Q: What does PBEsol ΔSCF on r2SCAN+rVV10 geometries give for a C atom (in C9H24N3Zr; bonded to 3 H and C; one of 3 alike) of the adsorbed product of the step O-H* + Zr(NEtMe)4 → O-Zr(NEtMe)3* + HNEtMe on hydroxylated α-cristobalite SiO2(101) (single silanols, 4.9 OH/nm²) (0.61 nm⁻² coverage) (remark: not checked against measurements; the product may have lower forms)?
A: The core-level C 1s binding-energy shift (relative to C bonded to 3 H and C in gaseous Zr(NEtMe)4) is -0.02 eV.